the reaction TiBr* → Ti* + Br* on Si-terminated C54-TiSi2(111) precovered with 8.8 Si per nm² (1.36 nm² surface supercell) was studied in RPBE//rev-vdW-DF2, where its reaction barrier measured from the adsorbed reactant equals 1.01 eV, its reverse barrier height, E_b,rev, from products at infinite separation on the surface equals 0.19 eV and its transition-state energy relative to that on the clean surface, both referenced to the gas phase equals 0.04 eV.

Within RPBE//rev-vdW-DF2, the reaction Rh(cod)(Cp)* → Rh(Cp)* + cod* on Rh(111) precovered with 5.1 O per nm² (1.57 nm² cell, cod: 1,5-cyclooctadiene) (remark: DFT didn't follow the whole path; the reactant is unbound in this method, so this means little) is found to have a reaction barrier measured from the adsorbed reactant of 1.85 eV.

Within optB88-vdW//rev-vdW-DF2, the decomposition of surface-bound CH₂ICHO to surface-bound CH₂ICH and oxygen adatom on Ru(0001) (remark: the same calculation in rev-vdW-DF2 missed its lab check; further bonds break past the saddle) is found to have a reaction barrier measured from the adsorbed reactant of 1.42 eV and a transition-state energy relative to the gas-phase reactant of -0.63 eV.

Mo(C₂H₄)Br₃* → MoBr₃* + C₂H₄* on Mo(110) was studied in rev-vdW-DF2 (remark: this method missed its lab check; a lower path, on which other bonds change too, may exist; a reactant or product has no intact minimum; further bonds break past the saddle), where its reaction barrier measured from the adsorbed reactant equals 0.86 eV.

the reaction Ti(N(CH3)2)2(NH2)Cl* → Ti(N(CH3)2)2(HCl)(NH)* on N/Ti-terminated TiN(100) was studied in rev-vdW-DF2 (remark: this method missed its lab check), where its reaction barrier measured from the adsorbed reactant equals 2.51 eV.